Calculated properties

LDA run on AlCuMo (Fmmm, no. 69), cell parameters taken from RuCuAl finished: DOS within ~0.2 eV of E_F = 0.496 states/eV per atom